compound  symmetry  case  functional  remark  result
B4 Mg1 Ti1  Immm, no. 71  -  PET-MAD-S 1.6 (machine-learned potential)  -  bulk modulus 151 GPa
HfTa2NbC4  Cmmm  -  DFT-PBEsol  doubtful: it includes the strain energy of another functional's geometry  energy of formation -0.8 eV per atom
Au1 Cu2 In2 Ni1(11-20) surface  P3m1, no. 156  4.4 Å film  DFT-PBEsol  -  mean distance to the nearest neighbour 2.550 Å; distance between the film's outermost nuclei 2.877 Å; shortest distance between two atoms 2.415 Å
InGaSe3  R3m  -  r²SCAN+rVV10  without LO-TO splitting  top optical phonon 291 cm⁻¹
beta-Li5AlO4(010) surface  -  9.6 Å film  WC  -  electron affinity 1.5 eV
CuPt-ordered InAlP2  R3m  (11-20) surface, 6.1 Å film  DFT-PBE  -  surface energy 0.7 J/m²
HfO2  Pca21  (100) surface, 10.4 Å film  DFT-PBEsol  -  mean distance to the nearest neighbour 2.002 Å; distance between the film's outermost nuclei 10.13 Å; shortest distance between two atoms 1.960 Å
Ti2NF2Br  Pmmm  Te substituting for Br, 25% Te  DFT-PBEsol  -  lattice constant a 3.114 Å; lattice constant b 3.905 Å; lattice constant c 7.046 Å; mean distance from the doped site to its 4 nearest neighbours 2.690 Å; change in volume per atom 1.484 %
Ag1 Al3(001) surface  C2/m, no. 12  9.9 Å film  MACE-MPA-0 (machine-learned potential)  -  surface energy 0.7 J/m²
wurtzite LiBr  P63mc  neutral Br interstitial, 36-atom cell, Li-rich  DFT-PBEsol  -  defect formation energy 4.4 eV
Mg1 O2 Zn1(11-20) surface  R-3m, no. 166  9.0 Å film  DFT-PBE  doubtful: it includes the strain energy of another functional's geometry  surface energy 1.7 J/m²
Fe1 Pd1 Si4  R-3m, no. 166  neutral Si-site vacancy (7-fold site), 24-atom cell  DFT-r2SCAN  -  density of states within about 0.4 eV of the Fermi level 0.432 states/eV per atom
Ag4 S4 Ti1  I-42m, no. 121  -  PET-MAD-S 1.6 (machine-learned potential)  without LO-TO splitting  top optical phonon 407 cm⁻¹
In3PAs2  C2  -  DFT (LDA)  without LO-TO splitting  top optical phonon 324 cm⁻¹
CoGe  Pm-3m  (110) surface, 12.2 Å film  AM05  -  work function 4.5 eV
In2 P1 Sb1(11-20) surface  P3m1, no. 156  6.7 Å film  DFT-PBE  -  ionization potential 5.0 eV